Simulation summary

4H-carborundum, pair made of a carbon antisite on the silicon site and silicon-site vanadium, 4H polytype, charge 0, C1 symmetry, local vibrational mode: the 4th highest of 6, mostly of atoms other than the defect's C, in a phonon gap
functional: r2SCAN meta-GGA
share of the mode's kinetic energy (on a nearby C, the higher in share of 2 such): 0.25
share of the mode's kinetic energy (on a C 1.69 Å from the defect's C): 0.13
share of the mode's kinetic energy (on a nearby C, the lower in share of 2 such): 0.11
share of the mode's kinetic energy (on a C 1.63 Å from the defect's C): 0.08
share of the mode's kinetic energy (on a C 1.67 Å from the defect's C): 0.07
share of the mode's kinetic energy (on the defect's C): 0.06

Pt(111) surface, no adsorbates or surface termination groups, reaction F* + BF2* → BF3 (ligand's removal by a reducing agent's fragment; following BF3 → BF2* + F*; the grafted B is bonded to one Pt of the surface), slab model with a 1.07 nm² lateral cell
functional: transition-state theory on RPBE//r2SCAN+rVV10
remark: not checked against measurements; its electronic state is in doubt; the saddle may be that of another motion
log10 of the rate constant of crossing the barrier in s⁻¹ (100 °C): 8.8
log10 of the rate constant of crossing the barrier in s⁻¹ (200 °C): 9.6
log10 of the rate constant of crossing the barrier in s⁻¹ (300 °C): 10.1
log10 of the rate constant of crossing the barrier in s⁻¹ (400 °C): 10.4

a-InGaZnO4 with 6.9 surface OH sites per nm², band of the C-C stretch of CH3 bonded to C (mixed with the wag of SiH2 bonded to N and O; the lower in wavenumber of 2 such; 2 modes per cell) at the reacting site before the step O-H* + O-SiH2(NEt2)* → (O)2SiH2* + HNEt2 (earlier: SiH2(NEt2)2 binds at O-H and loses NEt2 as HNEt2), computational cell 1.2 nm² in area
functional: r2SCAN+rVV10
remark: such values missed their lab check in r2SCAN+rVV10; one small patch, and a learned potential made the glass
harmonic wavenumber (intensity-weighted mean): 937 cm-1

(0001) face of beta-Si3N4 carrying 6.0 NH2 sites and 6.0 NH sites per nm², band of the N-H stretch of hydrogen-bonded NH2 bonded to Si (the lower in wavenumber of 2 such; one mode per cell) at the reacting site before the step N-Hf(NH2)(NMe2)2* + NH3 → N-Hf(NH2)2(NMe2)* + HNMe2 (earlier: Hf(NMe2)4 binds at N-H and loses NMe2 as HNMe2, then NH3 replaces the grafted group's NMe2 with NH2, releasing HNMe2), computational cell 1.5 nm² in area
functional: DFT (PBEsol)
remark: not checked against measurements
infrared intensity (per cell, field normal to the surface): 120 km/mol

gaseous AlFI2, name: fluorodiiodoaluminium
functional: binary-encounter-Bethe (BEB) theory on Hartree-Fock orbitals with an ωB97M-V threshold
remark: this method missed its lab check
peak total electron-impact ionization cross section: 13.0 Å²

zirconium(IV) silicate (No. 141), B(i), most stable configuration on the diffusion path
functional: DD-r2SCAN
remark: a rival form or path lies close; not checked against measurements
lowest principal value of the elastic dipole (positive if it expands the crystal) (charge -1, Fermi level at the valence band top): 8.5 eV
middle principal value of the elastic dipole (positive if it expands the crystal) (charge -1, Fermi level at the valence band top): 26.4 eV
highest principal value of the elastic dipole (positive if it expands the crystal) (charge -1, Fermi level at the valence band top): 31.6 eV

addition MoO2Cl2(g) + HCOOH(g) → MoO(HCOO)(OH)Cl2(g)
functional: transition-state theory with Eckart tunneling on CCSD(T)//ωB97X-D3(BJ)
remark: not checked against measurements; may be far slower at low pressure; its basis overbinds saddles with such heavy atoms, so the barrier is probably too low
log10 of the rate constant in cm³ molecule⁻¹ s⁻¹ (100 °C, high-pressure limit): -19.1
log10 of the rate constant in cm³ molecule⁻¹ s⁻¹ (200 °C, high-pressure limit): -18.2
log10 of the rate constant in cm³ molecule⁻¹ s⁻¹ (300 °C, high-pressure limit): -17.7
log10 of the rate constant in cm³ molecule⁻¹ s⁻¹ (400 °C, high-pressure limit): -17.2

gaseous Ir(SiH3)(CO)3, name: tricarbonyl(silyl)iridium
functional: binary-encounter-Bethe (BEB) theory on G0W0 levels//ωB97X-D3(BJ)
remark: not checked against measurements
peak total electron-impact ionization cross section: 20.0 Å²
electron energy at the peak of the ionization cross section: 77 eV

Si2N2O in the amorphous state, reaction Si-N + CH3OH → Si-OCH3 + H-N of one molecule with one Si-N bond, for a single 1.74 Å bond selected for a low-lying final state, target Si attached to 1 O and 3 N, leaving N 3-fold coordinated by Si at 115° and 121° to the bond
functional: transition-state theory on r2SCAN+rVV10
remark: not checked against measurements; a learned potential made the glass; other bonds change too; includes the molecule's move from another atom, where it may react more easily; the attacked bond doesn't fully break; no tunnelling or back reaction
log10 of the prefactor in s⁻¹ (including the zero-point term, 25 °C): 15.3
log10 of the rate constant in s⁻¹ (once the molecule is beside the bond, 400 °C): 1.5
log10 of the prefactor in s⁻¹ (including the zero-point term, 400 °C): 14.1
log10 of the rate constant in s⁻¹ (once the molecule is beside the bond, 900 °C): 6.6
log10 of the prefactor in s⁻¹ (including the zero-point term, 900 °C): 13.8

cubic yttrium sesquioxide, F(O)–Hf(Y) center, charge -2, spin 1, on the Y site with 6 O at a mean 2.28 Å, about C1 symmetry, nucleus: Y with 6 O at 2.24 to 2.39 Å, 3.79 Å from the atom with the most spin
functional: PBEsol on HSE06 geometries
remark: hardly checked against measurements for such a metal; the orbital term is left out, and may be large; the isotropic part lacks core polarization
isotropic ⁸⁹Y hyperfine coupling a: -11.3 MHz
axial ⁸⁹Y hyperfine coupling b (A∥ = a + 2b): -1.40 MHz

indium monophosphide, Zr(i) migration, path: the lowest for long-range travel, charge +4
functional: r2SCAN meta-GGA
remark: this method missed its lab check
migration volume (positive if pressure raises the barrier): 2.0 Å³
slope of the migration barrier with tensile biaxial strain in the (001) plane: -8 meV/%
slope of the migration barrier with tensile strain under uniaxial stress along [110] (minimum over orientations): -32 meV/%
slope of the migration barrier with tensile strain under uniaxial stress along [110] (maximum over orientations): 24 meV/%

a-InGaO (In:Ga = 2:1), O atom (bonded to 2 In and 1 Ga at 1.87 to 2.10 Å), quenched, defect-free, sample ID 4
functional: r2SCAN meta-GGA
remark: such values missed their lab check; a learned potential made the glass
quadrupole coupling C_Q of ¹⁷O: 5.23 MHz
field-gradient asymmetry η: 0.42